Calculated properties

r²SCAN predicts that a Sc$_{4}$CP$_{2}$(100) slab (space group Pbam, no. 55) (12.9 Å slab) has a specific surface energy of 1.73 J m⁻².